At the r2SCAN meta-GGA level, an O atom (bonded to 4 In; 3.86 Å from the defect) at interstitial H (charge -1; as a hydroxyl; nearest metals Zn at 2.2 Å, In at 2.4 Å, In at 2.5 Å, In at 2.7 Å and In at 3.1 Å) in a-In-Zn-O (cation ratio In:Zn = 5:1) (remark: not checked against measurements; a learned potential made the glass; the structure isn't a minimum in HSE06; it may ionize in a larger cell; metals trap two of the electrons, and in HSE06 such forms are almost never as stable as charge +1; includes a lasting rearrangement of the glass; without the cell's charged background, about 0.2 eV higher per unit of positive charge; with the core hole its sign may differ) shows an O 1s binding energy shift in the initial-state approximation, relative to the O mean in the pristine film of 0.37 eV and an initial-state O 1s core-level shift (CLS) from the same atom's binding energy in the pristine structure of -0.19 eV. According to HSE06 hybrid DFT, the F–Al complex (FO–AlHf) in HfO2 [Pca2_1] (charge -1, spin 1/2, on the O site with 3 Hf at a mean 2.10 Å, about C1 symmetry, nucleus: F with 1 Al at 1.94 Å and 2 Hf at 2.40 to 2.47 Å, part of the defect, 2.47 Å from the atom with the most spin) (remark: this charge is never the stable one; the electron may be partly the host's own) has a Voronoi spin population of the atom of 0.067 electrons, a net s-electron spin within the atom's projector augmented-wave sphere of 0.002 electrons and a p-projected spin magnetization within the atom's PAW sphere of 0.010 electrons. At the TASK level, interstitial H in the HfO2/Si(001) interface region (0.1 Å into the amorphous HfO2 from interface 2, the lower (001) face of Si against HfO2, bonded to 1 O at charge +1, bonded to 1 H at charge -1) (remark: one site in one model; a metastable level in HSE06; its rebonding leaves an atom further out short of a bond; the defect moves or rebonds away from this site; its depth differs with its charge; the same calculation in HSE06 missed its lab check) shows a thermodynamic transition level ε(0/-1) relative to the Si valence band maximum of 0.14 eV. At the RPBE level, a Si dangling bond backed by two C and one O near the interface of SiO2 on the (001) face of 3C-SiC (0.8 Å into the 3C-SiC from interface 1, total charge 0, reaction: Si• + H2 → Si-H + H) (remark: one path at one site in one model; the reactants have a lower arrangement; the same calculation in HSE06 missed its lab check) shows an energy of the initial state with respect to the neutral dangling bond plus free H2 of 1.01 eV. At the r²SCAN+rVV10//rev-vdW-DF2 level, H transfer from adsorbed NH3 to the Si/Ti-terminated C54-TiSi2(131) surface (unit cell with a < b < c) to give NH2* and H* (remark: the same calculation in rev-vdW-DF2 missed its lab check) shows an energy barrier for the surface reaction from the adsorbed initial state of 1.13 eV and a saddle-point energy with respect to the gaseous reactant of -0.44 eV. At the HSE06 on r²SCAN geometries level, an O atom (bonded to 2 In and 2 Zn; 2.49 Å from the defect) at an O vacancy with one H 2.6 Å away (charge -1; as H on metal; the missing O was bonded to 1 In, 1 Ga and 2 Zn; the metals nearest to the vacant site are Ga at 1.6 Å, In at 1.7 Å, Zn at 2.2 Å, Zn at 2.3 Å and Zn at 3.6 Å) in amorphous phase of In-Ga-Zn-O with 2:1:1 cation stoichiometry (remark: such values missed their lab check; a learned potential made the glass; metals trap two of the electrons, and in HSE06 such forms are almost never as stable as charge +1) shows a ¹⁷O quadrupolar coupling constant C_Q of 2.97 MHz. According to harmonic transition-state theory on rev-vdW-DF2, the reaction (CH3)2NNH2* → N(CH3)2* + NH2* on Rh(111) precovered with 2.5 Me-amd per nm² (1.57 nm² cell, Me-amd: N,N'-dimethylacetamidinate) (remark: this method missed its lab check on clean surfaces' barriers; any barrier to entering the layer is left out; may be too fast, as any rise to the separated fragments isn't counted) has a log10 of the reactive sticking coefficient at 300 °C, neglecting site blocking by the layer of -0.1. At the ωB97M-V/C-PCM//B3LYP-D4 level, the reaction of H3O⁺(aq) with the InN model cluster In(NH2)2(NH3)-NHIn(NH2)2(NH3) that hydrolyzes the In–N bond (3 additional explicit water molecules, 1 M etchant, hydrolysis) (remark: this method missed its lab check; the change with temperature is unreliable; the metal has fewer neighbors than in many solids, so may react far more easily than its film; the metal may hold too few waters; ωB97M-V's barriers on metals are below measured ones; forms with a further bridge, which can be much lower, were left out) shows a log10 of the per-bond transition state theory rate in s⁻¹ at 80 °C in 1 M etchant of 1.4 and a log10 of the per-bond transition state theory rate in s⁻¹ at 160 °C in 1 M etchant of 3.4. At the PBEsol on r²SCAN geometries level, a Zr substitutional on Ta (ZrTa) in Ta5N6 [P6_3/mcm] (lowest-energy inequivalent site) (remark: not checked against measurements) shows a solution energy of Zr relative to bulk Zr and bulk Ta of -1.59 eV. At the PBEsol on rescaled r²SCAN geometries level, the Co-Ti complex formed by replacing two Cu atoms with one Co and one Ti in Cu [Fm-3m] (108-site supercell, pair separation 3.60 Å, lattice-site separation 3.57 Å, 4 common host neighbors) (remark: the same calculation in r2SCAN missed its lab check on indium's pairs in Cu and Ag) shows a binding energy of the complex (positive if association is favoured) of 0.051 eV. According to PBE0-D3(BJ)/SMD//B3LYP-D4, the aqueous cleavage of the W-O bond of WO2(OH)-OWO2OH (a cluster model of WO3) by oxalic acid (3 extra explicit H2O, [etchant] = 1 M, incoming ligand coordinates to the metal first) (remark: this method missed its lab check; includes the metal's uptake of water; the metal may hold too few waters; forms with a further bridge, which can be much lower, were left out) has a complexation free energy at 25 °C (reactant complex minus separated reactants) of -19.3 kJ mol⁻¹, a ΔG of TS1 for W-O bond formation at 25 °C with respect to the separate reactants of -5.9 kJ mol⁻¹, a Gibbs energy change at 25 °C from the separated reactants to the first intermediate (bond uncleaved, metal bearing a new group other than water) of -32.3 kJ mol⁻¹, a relative free energy of the bond-intact second intermediate bearing a new non-aqua ligand on the metal (25 °C, sum of isolated reactants set to zero) of -48.9 kJ mol⁻¹, a ΔG(separated reactants → W-O cleavage TS3) at 25 °C of -8.2 kJ mol⁻¹ and a ΔG of the product complex vs. separated reactants (25 °C) of -23.4 kJ mol⁻¹. According to transition-state theory on ωB97M-V//r²SCAN+rVV10 with a CCSD(T) cluster correction, the reaction O-H* + SbCl3 → O-SbCl2* + HCl (first ligand exchange) on α-cristobalite SiO2(101) surface with a single-silanol density of 4.9 nm⁻² (A = 1.63 nm² per surface cell) (remark: r2SCAN+rVV10 missed its lab check on barriers; the products lie above the transition state) has a log10 of the rate in s⁻¹ per unoccupied site for gas-phase reactant at 1 Torr crossing the barrier at 100 °C of -0.6, a log10 of the rate in s⁻¹ per unoccupied site for gas-phase reactant at 1 Torr crossing the barrier at 200 °C of -0.5, a log10 of the rate in s⁻¹ per unoccupied site for gas-phase reactant at 1 Torr crossing the barrier at 300 °C of -0.3, a log10 of the rate in s⁻¹ per unoccupied site for gas-phase reactant at 1 Torr crossing the barrier at 400 °C of -0.2, a log₁₀ of the first-order rate constant for reaction from the adsorbed state, in s⁻¹, at 100 °C of 2.8 and a log₁₀ of the first-order rate constant for reaction from the adsorbed state, in s⁻¹, at 200 °C of 4.6.